DFT results

With rev-vdW-DF2, we obtain for Ti_1 on clean InP(110) (remark: the same calculation in r2SCAN+rVV10 missed its lab check on barriers; the adatom is metastable, as it's lower once it enters or rearranges the surface; it lies within the top layers, so is no ordinary adatom; assumes that the spin changes freely along the path) an Ed (hopping, easiest direction) of 1.393 eV and a hopping diffusion barrier along the second easiest direction of 2.387 eV.
Calculations on B on Ga's site next to S on N's site in wurtzite GaN (space group P63mc) (charge +1, Cs symmetry, local vibrational mode: the highest of 8) with HSE06 at r2SCAN's lattice yield an ω_harm of 836 cm-1.
Calculations on a C atom (bonded to 3 H and Al; C-Al 1.95 Å) of intact adsorbed AlMe2Cl on α-quartz SiO₂(10-10) with 7.6 vicinal silanols per nm² (adsorption density 0.76 nm⁻²) with r2SCAN+rVV10 yield a smallest bonded C–H distance of 1.09 angstrom, a longest C–H bond of 1.10 angstrom and a z − z(top heavy atom of the adsorbate-free surface) of 2.6 angstrom.
With rev-vdW-DF2, we obtain for the reaction Al(C2H5)3* → Al(C2H5)2* + C2H5* on Al/Ni-terminated NiAl(110) precovered with 2.4 dmap per nm² (1.64 nm² cell, dmap: 1-dimethylamino-2-propoxide) (remark: this method missed its lab check on clean surfaces' barriers; the layer has a lower arrangement that the search missed; the saddle has no imaginary mode on a rigid slab; it binds differently on the clean surface; the clean surface's cell may differ in width) a ΔΔE_TS (covered − clean, each vs. gas phase) of 1.11 eV.